First-principles data

formula  symmetry  case  functional  remark  result  measured
IrSn2  Fm-3m  -  DFT-r2SCAN  -  theoretical E_gap 0.00 eV  band gap 0 eV (a metal, no gap)
Ta2VO3  P4/mmm  -  DFT-PBE  -  maximum atomic magnetic moment μ_max 0.61 μB; μ_0M_s 0.11 T; Fermi-level spin polarization magnitude 49 %; lowest energy among non-FM spin configurations, referenced to FM 1 meV per magnetic atom  -
titanium difluoride  Fm-3m  -  r2SCAN+U  the magnetic order is undecided  maximum atomic magnetic moment μ_max 1.49 μB; μ_0M_s 0.68 T; lowest energy among non-FM spin configurations, referenced to FM 0.0 meV per magnetic atom  -
Ca12Ni2Sn3  I4/mmm  -  DFT-r2SCAN  -  total magnetic moment per atom 0.00 μB per atom  -
CaTa2B6  P6/mmm  -  DFT-PBE  -  bulk modulus 241 GPa  -
Ba2BN2H3  P3m1  -  DFT-r2SCAN  -  ΔE_f -0.69 eV/atom  -
Tb2Ru2CuSi  C2/m  -  DFT-r2SCAN  -  volumetric mass density 9.95 g/cm³; ΔE vs. competing phases 60 meV atom⁻¹; DOS(E_F) 0.60 per eV per atom  -
Gd3MgH8  Pm-3m  -  DFT-r2SCAN  the crystal is unstable  energy cost of H2 loss 0.46 eV per molecule  -
CsCo2NbO6  C2/m  -  r2SCAN+rVV10  -  ΔE_f -1.98 eV/atom  -
MnCoP  P-62m  -  DFT-PBE  -  ΔE_f -0.60 eV/atom  -
C14 SrMg2  -  -  DFT-r2SCAN  -  volumetric mass density 2.40 g/cm³; ΔE vs. competing phases -40 meV atom⁻¹; cohesive energy 1.85 eV/atom; DOS(E_F) 0.67 per eV per atom  -
U3Sb2As3  P21/m  -  r2SCAN+rVV10  -  ΔE_f -0.85 eV/atom  -
WFeSi  Pnma  spin polarization neglected  DFT-r2SCAN  -  ΔE_f -0.16 eV/atom  -
ZrTeI  R-3m  -  r2SCAN+rVV10  -  ΔE_f -0.99 eV/atom  -
Rb2PoBr6  P42/m  -  r2SCAN+rVV10  -  ΔE vs. competing phases 54 meV atom⁻¹  -
Sr2AlSbO6  P4/mmm  -  DFT-r2SCAN  -  volumetric mass density 5.89 g/cm³; ΔE vs. competing phases 51 meV atom⁻¹; cohesive energy 5.41 eV/atom  -
TaNCl2  Imm2  -  a learned potential, which relaxed it where DFT didn't  -  MLIP-relaxed volume 20.79 A^3/atom; ML-potential formation energy at its own relaxed geometry -0.951 eV/atom; E_hull (ML potential only, no DFT relaxation) 386 meV atom⁻¹  -
Yb2AgAuSb2  P3m1  spin polarization neglected  DFT-r2SCAN  -  shear modulus 27 GPa; elastic modulus (E) 71 GPa  -
Sc3CNF2  P2/m  -  r2SCAN+rVV10  -  volume per atom 12.5 A^3/atom  -
LiScCuGa  F-43m  -  DFT-r2SCAN  -  volumetric mass density 5.12 g/cm³; ΔE vs. competing phases 103 meV atom⁻¹  -
manganese sulfide  P63/mmc  -  DFT-r2SCAN  -  maximum atomic magnetic moment μ_max 4.26 μB; μ_0M_s 0.00 T; lowest energy among non-FM spin configurations, referenced to FM -147 meV per magnetic atom  MnS (α, Fm-3m): ordered moment 5 μB (for Mn, low temperature, neutron diffraction)
MnAl2Te4  P-42m  -  r2SCAN+rVV10  -  volumetric mass density 4.69 g/cm³; ΔE vs. competing phases 10 meV atom⁻¹; cohesive energy 3.53 eV/atom  -
CsVCl6  R-3m  -  r2SCAN+rVV10  -  volume per atom 27.4 A^3/atom  -
inverse spinel nickel indium sulfide  Imma  -  DFT-PBE  -  volumetric mass density 4.65 g/cm³; ΔE vs. competing phases 58 meV atom⁻¹; cohesive energy 3.54 eV/atom  NiIn2S4 (spinel, Fd-3m): density 4.794 g/cm³ (X-ray density)